First-principles data

Q: What does DFT-r2SCAN give for CaPd2Zn2(100) in I4/mmm (film 6.1 angstroms in thickness)?
A: The theoretical band gap is 0.0 eV.

Task: estimate the r²SCAN+rVV10 result for PdGeS3 in Cmc21.
Answer: theoretical band gap 0.8 eV

Q: What does r²SCAN+rVV10 give for a sheet of As2OS2 in P1 (2 layers)?
A: The theoretical band gap is 1.8 eV.

Task: estimate the r²SCAN+rVV10 result for Ca3IrAl3Si2(10-10) in P-62m (film 11.8 angstroms in thickness).
Answer: theoretical band gap 0.0 eV

Q: What does HISS+SOC give for HgZn2S2Te(100) in Imm2 (film 6.0 angstroms in thickness)?
A: The theoretical band gap is 2.8 eV.

Task: estimate the PBEsol+DMFT result for the (110) surface of RuIr5 in P4/mmm (7.6 Å film).
Answer: theoretical band gap 0.0 eV

Task: estimate the DFT-r2SCAN result for rock-salt GaAs.
Answer: theoretical band gap 0.0 eV
When GaAs (F-43m) is measured, the band gap is 1.42 eV (300 K, bulk).

Q: What does HSEsol+SOC give for the (100) surface of HfZrBi in I4mm (11.2 Å film)?
A: The theoretical band gap is 0.0 eV.

Task: estimate the HSE03 result for Ti8Al(001) in I4/mmm (film 7.9 angstroms in thickness).
Answer: theoretical band gap 0.0 eV

Task: estimate the HSE06+D3(BJ) result for V2CdBr6 in C2/m.
Answer: theoretical band gap 3.1 eV

Q: What does HISS+SOC give for an isolated sheet of HfP2O6F2 in P-3m1 (2-layer slab)?
A: The theoretical band gap is 7.9 eV.

Q: What does HISS give for La3AuAl3Si2(10-10) in P-62m (film 12.5 angstroms in thickness)?
A: The theoretical band gap is 0.0 eV.

Task: estimate the DFT-HSE06 result for Hf2Nb2Ta3TiC8 in P1.
Answer: theoretical band gap 0.0 eV

Task: estimate the HSEsol result for AgAlSe2 in P42/m.
Answer: theoretical band gap 3.5 eV
In experiments on AgAlSe2 (chalcopyrite, I-42d), the band gap is 2.55 eV.

Task: estimate the DFT-HSE06 result for a (001) film of CrAl2 (about 12 Å thick, with In for the outermost Al).
Answer: theoretical band gap 0.0 eV

Task: estimate the DFT-HSE06 result for HfNb2TiO8(100) in Cmm2 (film 10.1 angstroms in thickness) (remark: doubtful: the cells may differ in a second way, such as a distortion that only some of them made, so their differences needn't come from the stated change).
Answer: theoretical band gap 0.0 eV

Q: What does r²SCAN+D3(BJ)-ATM give for Ca2CdAsBi(110) in Cmc21 (film 8.6 angstroms in thickness)?
A: The theoretical band gap is 0.6 eV.

Q: What does DFT-r2SCAN give for K2TlVSe4 in I-42m?
A: The theoretical band gap is 1.5 eV.

Q: What does DFT-HSE06 give for CdHgS2 in I-42d?
A: The theoretical band gap is 1.2 eV.

Q: What does DFT-r2SCAN give for Zr2Pt2GaBi(110) in I-42d (film 11.2 angstroms in thickness) (remark: doubtful: the gap is so narrow that the bands may be crossed or inverted)?
A: The theoretical band gap is 0.0 eV.

Q: What does DFT-PBEsol give for Ag2Zn8Ga(100) in C2/m (film 20.1 angstroms in thickness)?
A: The theoretical band gap is 0.0 eV.

Task: estimate the DFT-HSE06 result for MgIn2AlSn2 in Ibam.
Answer: theoretical band gap 0.0 eV

Task: estimate the DFT-PBEsol result for the (11-20) surface of PtCuAl3 in P3m1 (4.2 Å film).
Answer: theoretical band gap 0.0 eV

Task: estimate the HISS result for Ba2SeH2(10-11) in P-3m1 (film 13.9 angstroms in thickness).
Answer: theoretical band gap 3.0 eV

Q: What does rMS-RPBEl give for In2GaAs3 in Cmc21?
A: The theoretical band gap is 0.0 eV.

Q: What does PBEsol+DMFT give for AlCoNiCu in Pmmm?
A: The theoretical band gap is 0.0 eV.

Q: What does DFT-HSE06 give for NbRuNiAl(110) in F-43m (film 4.3 angstroms in thickness)?
A: The theoretical band gap is 0.0 eV.

Q: What does DFT-HSE06 give for Sr2CaIr(010) in Pnma (film 9.7 angstroms in thickness)?
A: The theoretical band gap is 0.0 eV.

Q: What does vdW-DF-C09 give for La2Pd6Al(0001) in R-3m (film 5.8 angstroms in thickness)?
A: The theoretical band gap is 0.0 eV.

Task: estimate the r²SCAN+rVV10 result for Co2PtNi(100) in I4/mmm (film 5.4 angstroms in thickness).
Answer: theoretical band gap 0.0 eV

Q: What does HLE17 give for the (11-20) surface of InGa2AlP4 in P3m1 (9.8 Å film)?
A: The theoretical band gap is 2.2 eV.

Q: What does WC give for Ag3Cu4(11-20) in R-3m (film 4.1 angstroms in thickness)?
A: The theoretical band gap is 0.0 eV.